DFT results

| Crystal | Space group | Theory | hot-electron inelastic mean free path at 5 eV calculated with G0W0 [nm] | G0W0 hole lifetime at 2 eV [fs] | G0W0 hole inelastic mean free path at 2 eV [nm] |
|---|---|---|---|---|---|
| Cu-Zn-Al compound Cu₄Zn₃Al | No. 229 | G₀W₀@r2SCAN | 5.1 | 15.1 | 9.1 |